{"compound": "NbFe8Al3", "space_group": "P3m1", "method": "r2SCAN + SOC", "magnetocrystalline anisotropy constant [MJ/m³]": 0.0023, "magnetocrystalline anisotropy energy [meV per magnetic atom]": 0.0003}
{"compound": "rock salt LiCl", "method": "SCAN", "sound velocity, longitudinal [km/s]": 5.65, "transverse speed of sound [km/s]": 3.38, "Debye temperature (ΘD) [K]": 436, "lab value": "longitudinal speed of sound 5.26 km/s (298 K), transverse speed of sound 3.058 km/s (NaCl structure, polycrystal, derived from elastic constants and density, VRH average), Debye temperature 420 K (from measurements near half the Debye temperature)"}